Computed values

We ran r2SCAN+rVV10 on RbTl2LaS3 [P21/m] and found that its bulk elastic modulus is 22 GPa.
We ran r2SCAN on Ca2TeF2 [P-3m1] and found that its bulk elastic modulus is 52 GPa.
When Zn2SnS2Cl4 [P-4m2] is calculated with r2SCAN+rVV10, the bulk elastic modulus is 23 GPa.
We ran r2SCAN on LaTaO4 [Pca21] and found that its bulk elastic modulus is 142 GPa.
When Sc2Ti3O9 [Cc] is calculated with r2SCAN, the bulk elastic modulus is 196 GPa.
We ran r2SCAN on DyMgGa [P-62m] and found that its bulk elastic modulus is 66 GPa.
When LiTaCo2 [Fm-3m] is calculated with r2SCAN, the bulk elastic modulus is 142 GPa.
We ran r2SCAN on CaFe3NiP12 [R-3] and found that its bulk elastic modulus is 156 GPa.
When PbSn2GeTe4 [Cm] is calculated with r2SCAN+rVV10, the bulk elastic modulus is 36 GPa.
We ran r2SCAN+U on La5Mo4O16 [P1] and found that its bulk elastic modulus is 139 GPa.
We ran r2SCAN on Co3Be17Al4 [P-43m] and found that its bulk elastic modulus is 147 GPa.
When Cu4Co3GaO8 [R-3m] is calculated with r2SCAN+U, the bulk elastic modulus is 193 GPa.
We ran r2SCAN on PdCu3Be4 [I4/mmm] and found that its bulk elastic modulus is 161 GPa.
We ran r2SCAN+rVV10 on MgAlSbTe [R3m] and found that its bulk elastic modulus is 47 GPa.
We ran r2SCAN+U on WO3 (tungsten trioxide) [P21/c] and found that its bulk elastic modulus is 47 GPa.
We ran r2SCAN on ordered Hf0.5Zr0.5C [R-3m] and found that its bulk elastic modulus is 238 GPa.
When TiSe5 [P21/m] is calculated with r2SCAN+D4, the bulk elastic modulus is 18 GPa.
We ran r2SCAN on Sr2Ir2O7 [Fd-3m] and found that its bulk elastic modulus is 172 GPa.
We ran r2SCAN+rVV10 on LiBa2Bi [Fm-3m] and found that its bulk elastic modulus is 22 GPa.
When Ba3Hf4Ta4O21 [P3c1] is calculated with r2SCAN, the bulk elastic modulus is 134 GPa.
We ran r2SCAN+rVV10 on PdPt3Si4S4 [R3] and found that its bulk elastic modulus is 157 GPa.
When SrAl4O7 (strontium dialuminate) [C2/c] is calculated with r2SCAN, the bulk elastic modulus is 114 GPa.
We ran r2SCAN on BaRh3Ge2 [P6/mmm] and found that its bulk elastic modulus is 136 GPa.
We ran r2SCAN on LiAlGe2Si7As2 [R3m] and found that its bulk elastic modulus is 65 GPa.
When RbMn4O8 [P2/m] is calculated with r2SCAN, the bulk elastic modulus is 145 GPa.
When BaLa2ZnS5 [I4/mcm] is calculated with r2SCAN, the bulk elastic modulus is 63 GPa.
We ran r2SCAN on Ni5ZnAl3Ge [R3m] and found that its bulk elastic modulus is 176 GPa.
When Sr2C3 [I-43d] is calculated with r2SCAN, the bulk elastic modulus is 59 GPa.
We ran r2SCAN+rVV10 on KHgSb [P63/mmc] and found that its bulk elastic modulus is 26 GPa.
We ran r2SCAN on Y2Sc3Se5 [P3m1] and found that its bulk elastic modulus is 86 GPa.
We ran r2SCAN on Ca4TlPb3 [P4/mmm] and found that its bulk elastic modulus is 38 GPa.
When InAsSe [Pnma] is calculated with r2SCAN+rVV10, the bulk elastic modulus is 23 GPa.